{"compound": "Pd17Ca2", "space_group": "R-3m", "method": "r²SCAN", "CIELAB lightness": 82, "a*": 1, "b* (CIELAB color)": 4, "CIELAB chroma": 4}
{"compound": "HfVIr", "space_group": "Imma", "method": "r²SCAN", "CIELAB lightness": 80, "a*": 1, "b* (CIELAB color)": 2, "CIELAB chroma": 2}
{"compound": "Pt12CuIn3", "space_group": "P4/mmm", "method": "r²SCAN", "CIELAB lightness": 84, "a*": 0.00, "b* (CIELAB color)": 4, "CIELAB chroma": 4}
{"compound": "InTeSe3", "space_group": "P21/m", "method": "r2SCAN+rVV10", "CIELAB lightness": 74, "a*": -1, "b* (CIELAB color)": 1, "CIELAB chroma": 1}
{"compound": "MgMnNi4", "space_group": "F-43m", "method": "r²SCAN", "CIELAB lightness": 82, "a*": 3, "b* (CIELAB color)": 4, "CIELAB chroma": 5}
{"compound": "LaPdGa2", "space_group": "Cmmm", "method": "r²SCAN", "CIELAB lightness": 77, "a*": 3, "b* (CIELAB color)": 8, "CIELAB chroma": 9}
{"compound": "Au3Pd4Ta", "space_group": "C2/m", "method": "r²SCAN", "CIELAB lightness": 81, "a*": 0.00, "b* (CIELAB color)": -4, "CIELAB chroma": 4}
{"compound": "Bi2La3S", "space_group": "P-3m1", "method": "r2SCAN+rVV10", "CIELAB lightness": 66, "a*": 0.00, "b* (CIELAB color)": 0.00, "CIELAB chroma": 0.00}